DFT-LDA predicts that Al$_2$NiSr(11-20) (R-3m, #166) (12.5 Å film) (remark: doubtful: it includes the strain energy of another functional's geometry) has a specific surface energy of 1.24 J/m^2.
DFT (PBEsol) gives a Ge$_\text{Al}$ center (site 2 of 2) in ordered In$_{0.5}$Al$_{0.5}$N (P3m1, #156) (under -0.75% of biaxial strain in the (0001) plane (on the ordered crystal's own axes), 1 in 8) a unit cell dimension a of 3.287 Å, a length of lattice vector c of 11.01 Å, a mean dopant-site bond length (CN = 4) of 1.952 Å and an atomic volume change ΔΩ/Ω$_0$ of 0.904 %.
r2SCAN meta-GGA predicts that a (001) slab of InBa$_4$O (about 9 Å thick (on the ordered crystal's own axes)) has a vacuum work function of 2.01 eV.
DFT-LDA gives a neutral V$_\text{H}$ center (site 2 of 2) in RhLi$_3$H$_4$ (Cmcm, #63) (48-atom cell) a total spin moment m$_s$ of the cell of 0.998 μ_B and a largest on-site spin moment of 0.309 μ_B.
HISS predicts that O substituting for As in IrAsTe (P213) (1 in 8) has a calculated maximum gap around the Fermi energy of 0.639 eV, a calculated energy separation between the highest filled and lowest empty states of 0.639 eV, a total spin moment m$_s$ of the cell of 1 μ_B and a largest on-site spin moment of 0.292 μ_B.
TASK predicts that the (010) surface of Sr2HfTe4 (Pbam) (13.1 Å film) has an IP of 4.60 eV.
DFT (PBEsol) predicts that Hg$_2$Mg$_2$TeSe$_3$ (Pm, #6) has an average electron effective mass of 0.07 m0.
DFT-LDA predicts that TiZrHf$_2$Se$_8$ (P2, #3) (remark: doubtful: it includes the strain energy of another functional's geometry) has an E$_f$ of -1.32 eV/atom.
DFT-LDA predicts that AlCu$_2$Ag(1 1 0) (P4mm, #99) (4.3 Å film) (remark: doubtful: it includes the strain energy of another functional's geometry) has a specific surface energy of 1.42 J/m^2.
DFT (PBEsol) predicts that Te substituting for As (next to 4 Ga) in In4Ga3As4Sb3 (R3m) (25% Te) has a calculated energy separation between the highest filled and lowest empty states of 0.000 eV.
optPBE-vdW gives Zn$_2$CuIrBa$_4$ (P-6m2, #187) a mean density of states in a window of roughly ±0.4 eV centred on E$_F$ of 0.796 states/eV per atom.
HSE06 hybrid DFT gives Sc$_5$MgSe$_6$(0 1 0) (C2/m, #12) (17.2 Å film) a mean density of states in a window of roughly ±0.2 eV centred on E$_F$ of 0.434 states/eV per atom.
MS-PBEl predicts that AlCo$_3$ (P-6m2, #187) has a magnetic moment of 1.16 μ_B/atom.
PET-OMat-S (machine-learned potential) predicts that a neutral V$_\text{In}$ center (site 2 of 4) in Ga$_3$In$_4$P$_6$As (Cm, #8) (42-atom cell, from the pure elements) has a formation energy of 2.48 eV.
PBEsol+DMFT predicts that W$_5$V$_2$C$_2$N$_5$ (P3m1, #156) has a maximum PM-phase persistent d-shell moment of 0.126 μ_B and a highest instantaneous on-site magnetic moment of the d electrons of 1.716 μ_B.
SevenNet-l3i5 (machine-learned potential) predicts that a neutral Cd-on-Zn antisite (site 1 of 5) in Cd3Zn5Se8 (Pmm2) (32-atom cell, from the pure elements) has a formation energy of 0.21 eV.
r2SCAN meta-GGA predicts that NiCoAs (P-62m, #189) has a unit cell dimension a of 6.033 Å and a length of lattice vector c of 3.387 Å.
HSE06 hybrid DFT predicts that Ba2PdAu6Si (R-3m) has a calculated VBM–CBM gap of 0.00 eV.
rVV10 gives a neutral V$_\text{Se}$ center (site 3 of 9) in ZrHf$_4$SSe$_9$ (P3m1, #156) (45-atom cell, from the pure elements) a formation energy of 3.52 eV.
PET-OMat-S (machine-learned potential) predicts that a neutral V$_\text{Mo}$ center (site 4 of 5) in Mo$_5$WTa (I4mm, #107) (35-atom cell, from the pure elements) has a formation energy of 3.49 eV.
r2SCAN meta-GGA predicts that a neutral Al vacancy in MnCrAlO4 (Imma) (28-atom cell) has an average displacement of first-nearest-neighbor atoms away from the defect site of 0.254 Å and a max. displacement of host atoms of 0.363 Å.
HISS predicts that RuSrGe$_3$(11-20) (P6$_3$/mmc, #194) (9.2 Å film) has a vacuum work function of 4.18 eV.
optB88-vdW predicts that AgPd$_4$Ca$_5$(1 1 0) (P4/mmm, #123) (9.9 Å film) has a calculated VBM–CBM gap of 0.00 eV.
DFT (PBEsol) predicts that an Ir$_\text{Si}$ center in SiC$_2$N$_4$ (Pn-3m, #224) (1 in 8) has a total spin moment m$_s$ of the cell of 1 μ_B and a largest on-site spin moment of 0.399 μ_B.
HISS predicts that NiTaSi(10-10) (P-62m, #189) (5.3 Å film) has a vacuum work function of 3.85 eV.
HSE06 hybrid DFT predicts that PdCo$_2$Ti$_2$(1 0 0) (P4/mbm, #127) (10.1 Å film) has a vacuum work function of 3.86 eV.
r2SCAN meta-GGA predicts that Rh$_4$MnHf$_5$(1 1 0) (P4/mmm, #123) (9.0 Å film) has a magnetic moment of 0.27 μ_B/atom.
r2SCAN meta-GGA gives a Si$_\text{B}$ center in AlLi$_2$BS$_4$ (I-4, #82) (1 in 8) (remark: doubtful: the moment doesn't fit the electron count, so bands are partly filled on this k-mesh) a total spin moment m$_s$ of the cell of 0.750 μ_B and a largest on-site spin moment of 0.175 μ_B.
HSE06 hybrid DFT predicts that PdPtTe$_2$Se$_2$(0 1 0) (Pc, #7) (6.5 Å film) (remark: doubtful: it includes the strain energy of another functional's geometry) has a specific surface energy of -0.02 J/m^2.
SevenNet-l3i5 (machine-learned potential) gives Co$_4$Nb$_3$TaP$_4$ (Pm, #6) an incompressibility of 235 GPa.
r2SCAN meta-GGA predicts that Cd substituting for Mg (12-fold site) in Mg2ScCu (C2/m) (1 in 16) has a unit cell dimension a of 6.341 Å, a b-axis length of 6.340 Å, a length of lattice vector c of 8.342 Å, a mean dopant-site bond length (CN = 12) of 3.175 Å and an atomic volume change ΔΩ/Ω$_0$ of -0.706 %.
rVV10 predicts that a neutral Te$_\text{i}$ center in Ga$_8$Te$_3$SeS$_4$ (P1, #1) (32-atom cell) has a max. displacement of host atoms of 1.103 Å.